Crystal & Symmetry & System & Theory & Remark & Result \\
\hline
Cl:Si$_{0.5}$Ge$_{0.5}$(100)-2×1 with one terminal Cl on each of the two atoms of every dimer & - & one impact of a neutral 15 eV Ar atom, normal incidence, aimed at a point 0.1 Å from the middle of the widest gap between the top atoms, trajectory passing 1.85 Å from a Ge atom 1.2 Å below the top and 0.23 Å from a Ge atom 2.5 Å below the top, slab at 0 K, depth measured down from the host's highest atom, negative above it & r²SCAN molecular dynamics & one trajectory, not a mean & E$_{kin}$,proj(t = 48.1 fs) 13.77 eV; E$_{kin}$,proj(t = 56.2 fs) 11.41 eV; E$_{kin}$,proj(t = 71.6 fs) 1.79 eV; E$_{kin}$,proj(t = 101.1 fs) 1.97 eV; E$_{kin}$,proj(t = 155.1 fs) 2.91 eV; E$_{kin}$,proj(t = 191.1 fs) 3.06 eV \\
orthorhombic titanium disilicide & Cmcm & Ru$_\text{Ti}$ defect & RPBE on r²SCAN geometries & not checked against measurements & solution energy of Ru relative to bulk Ru and bulk Ti 1.80 eV \\
4H-silicon carbide & P6$_{3}$mc & F$_\text{C}$-As$_\text{Si}$, 4H polytype, charge +2, on the C site with 4 Si at 1.89 Å and the Si site with 4 C at 1.89 to 1.90 Å, atom: F with 2 Si at 1.83 to 1.84 Å, part of the defect & HSE06 ΔSCF on r²SCAN geometries & such values missed their lab check, which had only other elements & F 1s XPS chemical shift vs. F on the C site (q = +1) 0.37 eV \\
α-alumina & - & Vac$_\text{O}$-Y$_\text{Al}$, net spin moment: 1 μB for charge +1, 0 μB for charge 0 & DD-r²SCAN & such values missed their lab check & vertical luminescence energy for conduction-band electron capture, initial defect charge +1 3.16 eV; vertical absorption energy for exciting an electron from the defect at charge 0 to the conduction band 6.15 eV; vertical emission energy for radiative hole capture at charge state 0 4.00 eV; E$_{abs}$ for hole photoemission to the valence band from q = +1 (vertical) 6.98 eV \\
amorphous InGaZnO$_{4}$ with a low mass density of 5.24 g cm⁻³ & - & H atom (neighbours Zn at 1.62 Å (which has 2 O), Zn at 1.69 Å (3 O); nearest O at 2.60 and 2.69 Å) at an O vacancy with one H 2.4 Å away (charge -1; as H on metal; the missing O was bonded to 1 Ga and 2 Zn; the metals nearest to the vacant site are Zn at 1.5 Å, Ga at 1.6 Å, Zn at 1.6 Å, Zn at 3.5 Å and Ga at 3.6 Å) & HSE06 on r²SCAN geometries & such values missed their lab check, which had only other elements; a learned potential made the glass; metals trap two of the electrons, and in HSE06 such forms are almost never as stable as charge +1 & ²H quadrupolar coupling constant (C_Q) 0.082 MHz; quadrupole asymmetry parameter η 0.19 \\
the reaction Ir(CH2CHCH2)3* → Ir(CH2CHCH2)2(CH2CCH2)* + H* on Ir(111) precovered with 7.4 O per nm² & - & 1.61 nm² cell & harmonic transition-state theory on RPBE//rev-vdW-DF2 & the barrier may be far too high, as the path may not begin at the reactant's lowest pose; any barrier to entering the layer is left out; may be too fast, as any rise to the separated fragments isn't counted & log10 of the reactive sticking probability at 300 °C, assuming no blocking by the layer -15.0 \\
amorphous Ga-Zn mixed oxide with a molar Ga-to-Zn ratio of 1:5 & - & O atom (of a hydroxyl; neighbours Zn at 1.99 Å (which has 4 O), Zn at 2.03 Å (4 O), Zn at 2.31 Å (5 O); H at 0.966 Å; 0.97 Å from the defect) at an O vacancy holding two H (charge +2; as one H on metal and a hydroxyl; the missing O was bonded to 4 Zn; nearest metals Zn at 1.9 Å, Zn at 1.9 Å, Zn at 2.3 Å, Zn at 2.9 Å and Zn at 3.1 Å) & LAK on r²SCAN geometries & such values missed their lab check; a learned potential made the glass & electric quadrupole coupling constant C_Q of the O-17 nucleus -7.31 MHz; quadrupole asymmetry parameter η 0.63 \\
Al/WC(0001) (W-terminated, clean), single adatom & - & - & transition-state theory on r²SCAN+rVV10 & this method missed its lab check on barriers & adatom hop rate per path along the easy diffusion direction at 25 °C 1.3e+11 s⁻¹ \\
monoclinic ScAl$_{7}$N$_{8}$ (scandium aluminum nitride) & Cm & Si$_\text{i}$ defect, chemically ordered alloy, elemental reservoirs (Δμ$_{i}$ = 0 for all species) & DFT-HSE06 & a lower state may be missing; the guest may have taken a host atom's site; not checked against measurements & E$_{f}$(q = +4, E$_{F}$ = E$_{VBM}$) -4.89 eV; E$_{f}$(q = +3, E$_{F}$ = E$_{VBM}$) -2.47 eV \\
antipolar orthorhombic (Pbca) Hf0.5Zr0.5O2 with Se on 6.25% of the anion sites & - & σ = 0, single SQS configuration, Hf$_{16}$Zr$_{16}$O$_{60}$Se$_{4}$ & HSE06 on r²SCAN+rVV10 geometries & not checked against measurements; the antipolar phase is strongly distorted & ΔE relative to the polar Pca2_1 phase -21.7 meV per formula unit \\
amorphous indium gallium zinc oxide with an atomic ratio of In:Ga:Zn = 1:1:2 & - & In atom (bonded to 6 O; 2.82 Å from the defect) at interstitial H (charge +1; as a hydroxyl; nearest metals In at 2.7 Å, In at 2.8 Å, Zn at 2.9 Å, Zn at 2.9 Å and Ga at 3.1 Å) & DFT-r2SCAN & not checked against measurements; a learned potential made the glass; without the cell's charged background, about 0.2 eV higher per unit of positive charge; with the core hole its sign may differ & initial-state In 1s core-level shift (CLS) from the mean In binding energy in the defect-free film 0.08 eV; In 1s binding energy shift in the initial-state approximation, relative to the same atom without the defect -0.01 eV \\
NbAs & I41md & free-standing 2.95 nm thick (001) film, 20 atomic layers, unlike faces with the top one Nb-terminated, with 8.3 H atoms/nm² adsorbed in an ordered layer on the top face & RPBE on rescaled r²SCAN geometries & this method missed its lab check on elements' work functions & electron work function W, mean of the top and bottom sides 4.98 eV \\
bare tetragonal SrTiO3(001), SrO-ended & - & ordered monolayer of the sulfonic acid C8H18O3S (R-SO3H → RSO3* + H*, R = octyl, H* on a surface anion), grafting density 3.3 molecules/nm², 1 per simulation cell & rev-vdW-DF2 & this kind of calculation missed its lab check & adlayer thickness from the outermost atom of the uncoated surface to that of the adsorbates, disregarding hydrogen 9.4 Å \\
cubic boron arsenide & F$\bar{4}$3m & Ni$_\text{B}$ defect, net spin moment: 3 μB for charge 0, 2 μB for charge -1 & DFT-r2SCAN & - & mass-weighted atomic displacement between the relaxed 0 and -1 charge states 1.88 amu^½ Å; largest shift in atomic position between the relaxed 0 and -1 charge states 0.13 Å \\
monoclinic hafnium oxide & - & Vac$_\text{O}$-Sr$_\text{Hf}$, O site with 3 Hf ligands, mean bond length 2.08 Å, net spin moment 0 μB when the charge is 0 and 1 μB when it is -1 & DD-r²SCAN & such barriers missed their lab check, and real ones can be far lower & Marcus barrier for electron capture in charge state 0 0.03 eV \\
reaction Ru(dmbd)(CO)$_{3}$* → Ru(CH$_{3}$C(CH)C(CH$_{2}$)CH$_{3}$)(CO)$_{3}$* + H* on Ru(0001) precovered with 7.5 CO per nm² & - & 1.59 nm² cell, dmbd: 2,3-dimethylbutadiene & RPBE//rev-vdW-DF2 & the barrier may be too high, as the path starts above the reactants' lowest state; only an estimate, as no saddle converged; it binds differently on the clean surface & transition-state destabilisation relative to the clean surface, both energies referenced to the gas (positive = less stable) 2.67 eV \\
HfZrO4 & Pc & Ga on Hf's site next to W on Hf's site, polar orthorhombic phase, Hf and Zr in alternate (001) planes, charge -1, spin 1, about C1 symmetry, nucleus: Zr with 7 O at 2.02 to 2.31 Å, 3.41 Å from the atom with the most spin & DD-PBE0 on HSE06 geometries & - & ∫(ρ↑ − ρ↓) dV over the atom's Voronoi cell 0.005 electrons \\
GeO$_{2}$ with an amorphous structure & - & reaction Ge-O + NH3 → Ge-NH2 + H-O of one molecule with one Ge-O bond, attack on Ge bonded to 4 O, cleaving one 1.76 Å bond to O that bridges 2 Ge at 142°, site chosen for low product energy & PBE0-D3(BJ) on r²SCAN+rVV10 geometries & a learned potential made the glass & theoretical band gap E$_{g}$ at Γ of the pristine host (no molecule present) 5.71 eV; theoretical band gap E$_{g}$ of the simulation cell (Γ point, pre-reactive complex) 5.37 eV; theoretical Γ-point band gap of the cell at the transition state 4.94 eV; theoretical E$_{g}$ (supercell, Γ, product state) 5.42 eV \\
gaseous Cu(dmae)2 & - & name: bis(2-dimethylaminoethoxo)copper & G0W0@ωB97X-D3(BJ)//ωB97X-D3(BJ) & not checked against measurements & binding energy of occupied level 25, counted from the highest, with levels of like energy grouped 13.2 eV; binding energy of occupied level 26, counted from the highest, with levels of like energy grouped 13.4 eV; binding energy of occupied level 27, counted from the highest, with levels of like energy grouped 13.4 eV; binding energy of occupied level 28, counted from the highest, with levels of like energy grouped 13.8 eV; binding energy of occupied level 29, counted from the highest, with levels of like energy grouped 14.1 eV; binding energy of occupied level 30, counted from the highest, with levels of like energy grouped 14.1 eV \\
α-In$_{2}$Se$_{3}$-type monolayer of AlGaSSe$_{2}$ with Se-Al-S-Ga-Se stacking from the bottom & - & reversed form, fourfold metal above, in the cell of the polar form with fourfold metal below & DFT-PBEsol & not checked against measurements & valence-band maximum (VBM) vs. vacuum above the slab -4.690 eV; E$_{CBM}$ − E$_{vac}$ (top side) -3.436 eV \\
reaction Sc(MeCp)3* → Sc(MeCp)2* + (MeCp)* on Al/Sc-terminated Al3Sc(111) precovered with 3.4 C2H5 per nm² & - & in-plane cell area 2.03 nm² & rev-vdW-DF2 & this method missed its lab check on clean surfaces' barriers; the barrier may be too high, as the path starts above the reactants' lowest state; only an estimate, as no saddle converged & transition-state energy referenced to the vapour-phase reactant 0.59 eV \\
hydroxylated bixbyite Y$_{2}$O$_{3}$(111) substrate with 3.1 × 10¹⁴ bridging OH groups/cm² & - & Ti atom (in Cl3Ti; bonded to 3 Cl, and to 2 O of the surface) of the adsorbed product of the step O-H* + TiCl4 → O-TiCl3* + HCl, surface concentration Γ = 0.52 nm⁻² & PBEsol ΔSCF on r²SCAN+rVV10 geometries & its lab check passed, but had no case like this; its calibration, in a metal, may not carry over; the product may have lower forms; less sure, as electrons probably drifted into a level that the hole pulls down; less sure for a transition metal in a compound & Ti 2p3/2 binding energy (referenced to the vacuum level of the adsorbate-free surface, calibrated to one measured line) 460.50 eV \\
B4 zinc oxide & - & Li$_\text{i}$-Ag$_\text{Zn}$, most stable configuration of each charge state & DD-r²SCAN & not checked against measurements & trace of the relaxation volume tensor for q = +1, E$_{F}$ at the VBM 11.6 Å3; relaxation volume for q = +1, E$_{F}$ at the CBM 14.1 Å3; dΔE_f/dε for (001) in-plane biaxial strain (positive in tension), q = +1, ε$_{F}$ = 0 at the VBM -83 meV/%; lowest slope of formation energy vs. tensile strain among defect orientations, uniaxial stress along [100], charge +1, Fermi level at the valence band maximum -41 meV/%; max ∂E$_{form}$/∂ε for [100] uniaxial stress, tension positive, maximum taken over orientations, charge state q = +1, ε$_{F}$ = VBM -13 meV/% \\
amorphous In-Ga mixed oxide with a molar In-to-Ga ratio of 1:1 & - & O atom (neighbours Ga at 1.90 Å (which has 4 O), In at 2.05 Å (5 O), In at 2.16 Å (5 O); 2.36 Å from the defect) at interstitial H (charge -1; as H on metal; nearest metals Ga at 1.7 Å, In at 1.9 Å, Ga at 2.9 Å, Ga at 3.0 Å and In at 3.5 Å) & DFT-r2SCAN & not checked against measurements; a learned potential made the glass; usually not the lowest form at this charge; without the cell's charged background, about 0.2 eV higher per unit of positive charge; with the core hole its sign may differ & initial-state O 1s core-level shift (CLS) from the mean O binding energy in the defect-free film -0.54 eV; O 1s binding energy shift in the initial-state approximation, relative to the same atom without the defect -0.89 eV \\